Calculated properties

Crystal & Case & Functional & Remark & Result \\
\hline
tetragonal (P4mm) PbTiO$_3$(001) sandwiched between RuO$_2$-terminated SrRuO$_3$(001) electrodes under short-circuit conditions & 17 cation planes thick, ending in PbO, cubic perovskite SrRuO3 strained to fit the film, abrupt single-domain model, with Sr in place of all the outermost cations at its top interface, polarized away from the top interface, planes counted from the interface that the polarization points away from & r2SCAN+rVV10 & not checked against measurements & Fermi-level density of states of cation layer 13 5.2e-05 per eV per cation; Fermi-level density of states of cation layer 14 0.0012 per eV per cation; Fermi-level density of states of cation layer 15 0.0028 per eV per cation; Fermi-level density of states of cation layer 16 0.020 per eV per cation; Fermi-level density of states of cation layer 17 0.096 per eV per cation \\
amorphous HfO$_2$ on an amorphous InGa$_3$Zn$_2$O$_8$ substrate & O atom (bonded to 2 Ga at 1.93 to 2.00 Å, 1 Zn at 1.97 Å and 1 In at 2.36 Å; 2.4 Å from the defect's centre; 4.7 Å into the amorphous InGa3Zn2O8 from the interface) at an O vacancy (charge 0; 4.1 Å into the amorphous InGa3Zn2O8 from the interface) in a stack & PBEsol ΔSCF on HSE06 geometries & atoms' shifts narrowly missed their lab check; one small model of the interface; includes a wider rearrangement of the stack & O 1s binding energy shift relative to the average inside the defect-free amorphous InGa$_3$Zn$_2$O$_8$ 0.38 eV; initial-state term of the O 1s XPS chemical shift, measured from the mean peak position within the amorphous InGa$_3$Zn$_2$O$_8$ layer of the model without the defect 0.66 eV; final-state shift ΔE$_{FS}$(O 1s) vs. the mean line inside a-InGa$_3$Zn$_2$O$_8$ without the defect -0.28 eV \\
a free-standing (001) film of 6 cation layers cut from θ (C2/m) Al2O3 & indexed on a 11.8 × 2.9 × 5.6 Å cell, at -2% biaxial strain, bare & r2SCAN+rVV10 & not checked against measurements & avg. cation Bader charge, cation layer no. 1 from surface, avg. of both faces 2.50 e; avg. cation Bader charge, cation layer no. 2 from surface, avg. of both faces 2.50 e; avg. cation Bader charge, cation layer no. 3 from surface, avg. of both faces 2.50 e \\
gas-phase reaction La(tBu)Cl2 → LaCl2 + tBu & - & a collision-limit estimate on ωB97M-V//PBE0-D3(BJ) & not checked against measurements & log₁₀ of the upper-bound high-pressure-limit rate coefficient in s⁻¹ at 200 °C -9.0; log₁₀ of the upper-bound high-pressure-limit rate coefficient in s⁻¹ at 300 °C -4.1; log₁₀ of the upper-bound high-pressure-limit rate coefficient in s⁻¹ at 400 °C -0.6 \\